DFT results

PET-MAD-S 1.6 (machine-learned potential) gives hexagonal CaAuBi (P63mc) (+3% biaxial strain in the (0001) plane, other dimensions held) an energy relative to the unstrained cell of 20.21 meV/atom and a mean in-plane stress, positive in tension of 3.807 GPa.

optB88-vdW gives hexagonal MgAuP (P63/mmc) a density of states within about 0.2 eV of the Fermi level of 0.199 states/eV per atom.

r2SCAN+rVV10 predicts that orthorhombic Ag6Au2In (Immm) has a formation energy of -0.08 eV/atom.

HSE06+D3 gives triclinic C20Br14N4 (P-1) (at 3 GPa) a lattice constant a of 8.224 Å, a lattice constant b of 8.321 Å, a lattice constant c of 10.84 Å, a density of 3.660 g/cm³, a mean distance to the nearest neighbour of 1.544 Å and a mean distance from the Br site to its first shell of neighbours of 1.851 Å.

PBEsol gives monoclinic ordered YSc0.5Ga0.5N2 (C2/m) a lowest optical phonon at the zone centre (negative if imaginary) of -42.91 cm⁻¹, a mean electronic relative permittivity of 10.19 and a long-wavelength refractive index (mean over directions) of 3.193.

HSE06 predicts that cubic ZrNi4Sb (F-43m) (-1.2% biaxial strain in the (001) plane) has a computed band gap of 0.00 eV.

Stillinger-Weber (force field) gives Hg5SeTe4 (I-4m2) an elastic constant C44 of 18.32 GPa, a Poisson's ratio (Hill average) of 0.346, a longitudinal speed of sound in a polycrystal of 2.807 km/s, a transverse speed of sound in a polycrystal of 1.361 km/s and an elastic Debye temperature of 142.6 K.

PBEsol gives monoclinic Mg4In4Al (Cm) a volume of 22.1 Å³/atom.

r²SCAN predicts that orthorhombic KTlCdSnSe4 (I222) has a bulk modulus of 25 GPa.

r²SCAN gives orthorhombic NaCuZrO3 (Cmcm) a computed smallest direct gap of 3.003 eV.

CHGNet 0.3.0+D3(BJ) (machine-learned potential) predicts that C10H2I2O2S2 (P21/c) (at 3 GPa) (remark: without LO-TO splitting) has a highest zone-center phonon of 3204 cm-1.

PBEsol gives monoclinic Ba2UP2O10 (C2/m) (+0.75% biaxial strain in the (100) plane) an energy relative to the unstrained cell of 0.446 meV/atom and a mean in-plane stress, positive in tension of 0.604 GPa.